Computed values

LiSrCuF6 [P312] | DFT-LDA | G_VRH: 26.63 GPa | VRH-averaged elastic modulus E: 71.43 GPa | elastic stiffness c11: 105.7 GPa | elastic stiffness c12: 60.79 GPa | elastic stiffness c13: 59.86 GPa | elastic stiffness c33: 102.9 GPa
monoclinic Ga3BAsBi3 [Cm] | PET-OMAD-S (machine-learned potential) | G_VRH: 24.70 GPa | VRH-averaged elastic modulus E: 63.91 GPa | highest zone-center phonon frequency of the computed cell: 529.7 1/cm | E_mix (ref. Ga4AsBi3 and B4AsBi3, both I-42m): 34.77 meV per atom | Poisson's ratio νH in the Hill approximation: 0.293 | vL (polycrystal): 3.396 km s⁻¹
Ba2HfPtO6 [Fm-3m] | PET-OMat-S (machine-learned potential) | G_VRH: 90.84 GPa | VRH-averaged elastic modulus E: 229.3 GPa | elastic stiffness c11: 311.8 GPa | elastic stiffness c12: 85.14 GPa | elastic stiffness c44: 78.33 GPa | Poisson's ratio νH in the Hill approximation: 0.262
Sc3O [P63/mcm] | DFT (PBEsol) | G_VRH: 55.37 GPa | VRH-averaged elastic modulus E: 136.8 GPa | elastic stiffness c11: 154.4 GPa | elastic stiffness c12: 58.41 GPa | elastic stiffness c13: 38.99 GPa | elastic stiffness c33: 192.8 GPa
orthorhombic WMo intermetallic [Cmmm] | PET-OMAD-S (machine-learned potential) | G_VRH: 106.3 GPa | VRH-averaged elastic modulus E: 282.8 GPa | Poisson's ratio νH in the Hill approximation: 0.331 | vL (polycrystal): 5.298 km s⁻¹ | transverse wave speed cT in a polycrystalline solid: 2.666 km s⁻¹ | Debye temperature from elastic constants: 356.7 K
orthorhombic Ga3P2As [Imm2] | PET-OMAD-S (machine-learned potential) | G_VRH: 42.43 GPa | VRH-averaged elastic modulus E: 106.5 GPa | Poisson's ratio νH in the Hill approximation: 0.255 | empirically estimated Vickers hardness: 6.407 GPa | vL (polycrystal): 5.310 km s⁻¹ | transverse wave speed cT in a polycrystalline solid: 3.045 km s⁻¹
BaSe3 [Cmcm] | DFT (PBEsol) | G_VRH: 8.47 GPa | VRH-averaged elastic modulus E: 22.37 GPa | Poisson's ratio νH in the Hill approximation: 0.320 | vL (polycrystal): 2.572 km s⁻¹ | transverse wave speed cT in a polycrystalline solid: 1.323 km s⁻¹ | Debye temperature from elastic constants: 138.8 K
Be2Zn3S5 [R3m] | PET-MAD-S 1.6 (machine-learned potential) | G_VRH: 42.77 GPa | VRH-averaged elastic modulus E: 109.3 GPa | elastic stiffness c11: 137.9 GPa | elastic stiffness c12: 57.55 GPa | elastic stiffness c13: 43.40 GPa | elastic stiffness c33: 177.4 GPa
rhombohedral Sr2AgO2I [R-3m] | PET-MAD-S 1.6 (machine-learned potential) | G_VRH: 19.97 GPa | VRH-averaged elastic modulus E: 52.89 GPa | elastic stiffness c11: 83.02 GPa | elastic stiffness c12: 36.77 GPa | elastic stiffness c13: 30.68 GPa | elastic stiffness c33: 89.23 GPa
orthorhombic tantalum tungsten molybdenum silicide (TaWMo2Si8) [Pmmm] | PET-OMat-S (machine-learned potential) | G_VRH: 154.2 GPa | VRH-averaged elastic modulus E: 367.5 GPa | Poisson's ratio νH in the Hill approximation: 0.192 | vL (polycrystal): 7.205 km s⁻¹ | transverse wave speed cT in a polycrystalline solid: 4.450 km s⁻¹ | Debye temperature from elastic constants: 608.0 K
orthorhombic MgHg4STe4 [Imm2] | N12 | G_VRH: 14.39 GPa | VRH-averaged elastic modulus E: 38.51 GPa | Poisson's ratio νH in the Hill approximation: 0.338 | vL (polycrystal): 2.899 km s⁻¹ | transverse wave speed cT in a polycrystalline solid: 1.435 km s⁻¹ | Debye temperature from elastic constants: 150.2 K
tetragonal CsKTl2Pb2 intermetallic [P4mm] | DFT (PBEsol) | G_VRH: 6.29 GPa | VRH-averaged elastic modulus E: 16.42 GPa | elastic stiffness c11: 25.34 GPa | elastic stiffness c12: 9.82 GPa | elastic stiffness c13: 10.18 GPa | elastic stiffness c33: 17.51 GPa
WB4 [P63/mmc] | PET-OMAD-S (machine-learned potential) | G_VRH: 179.8 GPa | VRH-averaged elastic modulus E: 441.5 GPa | elastic stiffness c11: 453.6 GPa | elastic stiffness c12: 113.5 GPa | elastic stiffness c13: 139.0 GPa | elastic stiffness c33: 843.5 GPa
trigonal AuIn2SnBi intermetallic [P3m1] | MACE-MPA-0 (machine-learned potential) | G_VRH: 10.74 GPa | VRH-averaged elastic modulus E: 29.79 GPa | elastic stiffness c11: 54.65 GPa | elastic stiffness c12: 37.20 GPa | elastic stiffness c13: 37.64 GPa | elastic stiffness c33: 58.53 GPa
orthorhombic Mg2InSbN4 [Pmn2_1] | SevenNet-0 (machine-learned potential) | G_VRH: 54.16 GPa | VRH-averaged elastic modulus E: 141.1 GPa | Poisson's ratio νH in the Hill approximation: 0.302 | vL (polycrystal): 6.247 km s⁻¹ | transverse wave speed cT in a polycrystalline solid: 3.325 km s⁻¹ | Debye temperature from elastic constants: 454.0 K
rhombohedral magnesium zinc indium oxide (MgZnIn4O8) [R3m] | DFT (PBEsol) | G_VRH: 56.48 GPa | VRH-averaged elastic modulus E: 150.4 GPa | elastic stiffness c11: 244.7 GPa | elastic stiffness c12: 116.4 GPa | elastic stiffness c13: 100.9 GPa